{"formula": "gaseous YMeCl2", "case": "name: dichloro(methyl)yttrium", "xc": "binary-encounter-Bethe (BEB) theory on Hartree-Fock orbitals with an ωB97M-V threshold", "remark": "not checked against measurements; Hartree-Fock's electronic state may differ from DFT's", "peak value of the total electron ionisation cross-section Q_ion [Å²]": 13.6, "electron impact energy at maximum σ_ion [eV]": 70}
{"formula": "gaseous Ga(EtCp)Me2", "case": "name: (ethylcyclopentadienyl)dimethylgallium", "xc": "binary-encounter-Bethe (BEB) theory on Hartree-Fock orbitals with an ωB97M-V threshold", "remark": "not checked against measurements", "peak value of the total electron ionisation cross-section Q_ion [Å²]": 25.0, "electron impact energy at maximum σ_ion [eV]": 74}
{"formula": "gaseous RuHF3", "case": "name: trifluorohydridoruthenium", "xc": "binary-encounter-Bethe (BEB) theory on Hartree-Fock orbitals with an ωB97M-V threshold", "remark": "not checked against measurements; Hartree-Fock's electronic state may differ from DFT's; a ground state's spin is unsure", "peak value of the total electron ionisation cross-section Q_ion [Å²]": 7.65, "electron impact energy at maximum σ_ion [eV]": 110}
{"formula": "gaseous RhMe2", "case": "name: dimethylrhodium", "xc": "binary-encounter-Bethe (BEB) theory on Hartree-Fock orbitals with an ωB97M-V threshold", "remark": "not checked against measurements; Hartree-Fock's electronic state may differ from DFT's", "peak value of the total electron ionisation cross-section Q_ion [Å²]": 12.2, "electron impact energy at maximum σ_ion [eV]": 74}
{"formula": "gaseous CrBr2", "case": "name: chromium dibromide", "xc": "binary-encounter-Bethe (BEB) theory on Hartree-Fock orbitals with an ωB97M-V threshold", "remark": "not checked against measurements; its ionization threshold is unsure; Hartree-Fock's electronic state may differ from DFT's", "peak value of the total electron ionisation cross-section Q_ion [Å²]": 11.2, "electron impact energy at maximum σ_ion [eV]": 64}
{"formula": "gaseous HfCl3(acac)", "case": "name: (acetylacetonato)trichlorohafnium", "xc": "binary-encounter-Bethe (BEB) theory on Hartree-Fock orbitals with an ωB97M-V threshold", "remark": "not checked against measurements; Hartree-Fock's electronic state may differ from DFT's", "peak value of the total electron ionisation cross-section Q_ion [Å²]": 25.3, "electron impact energy at maximum σ_ion [eV]": 78}
{"formula": "gaseous Ru(EtCp)Et(CO)", "case": "name: carbonyl(ethyl)(ethylcyclopentadienyl)ruthenium", "xc": "binary-encounter-Bethe (BEB) theory on Hartree-Fock orbitals with an ωB97M-V threshold", "remark": "not checked against measurements; Hartree-Fock's electronic state may differ from DFT's", "peak value of the total electron ionisation cross-section Q_ion [Å²]": 29.1, "electron impact energy at maximum σ_ion [eV]": 78}
{"formula": "gaseous SiH3(dmp)", "case": "name: (3-dimethylaminopropyl)silane", "xc": "binary-encounter-Bethe (BEB) theory on Hartree-Fock orbitals with an ωB97M-V threshold", "remark": "not checked against measurements", "peak value of the total electron ionisation cross-section Q_ion [Å²]": 19.7, "electron impact energy at maximum σ_ion [eV]": 73}
{"formula": "gaseous ZnH2", "case": "name: zinc dihydride", "xc": "binary-encounter-Bethe (BEB) theory on Hartree-Fock orbitals with an ωB97M-V threshold", "remark": "not checked against measurements", "peak value of the total electron ionisation cross-section Q_ion [Å²]": 3.86, "electron impact energy at maximum σ_ion [eV]": 72}
{"formula": "gaseous Co(PF3)3", "case": "name: tris(trifluorophosphine)cobalt", "xc": "binary-encounter-Bethe (BEB) theory on Hartree-Fock orbitals with an ωB97M-V threshold", "remark": "not checked against measurements; Hartree-Fock's electronic state may differ from DFT's", "peak value of the total electron ionisation cross-section Q_ion [Å²]": 17.4, "electron impact energy at maximum σ_ion [eV]": 118}
{"formula": "gaseous MoCl4(OH)", "case": "name: tetrachloro(hydroxo)molybdenum", "xc": "binary-encounter-Bethe (BEB) theory on Hartree-Fock orbitals with an ωB97M-V threshold", "remark": "not checked against measurements; its ionization threshold is unsure; Hartree-Fock's electronic state may differ from DFT's", "peak value of the total electron ionisation cross-section Q_ion [Å²]": 17.4, "electron impact energy at maximum σ_ion [eV]": 76}
{"formula": "gaseous Ga(hfac)", "case": "name: (hexafluoroacetylacetonato)gallium", "xc": "binary-encounter-Bethe (BEB) theory on Hartree-Fock orbitals with an ωB97M-V threshold", "remark": "not checked against measurements", "peak value of the total electron ionisation cross-section Q_ion [Å²]": 17.5, "electron impact energy at maximum σ_ion [eV]": 108}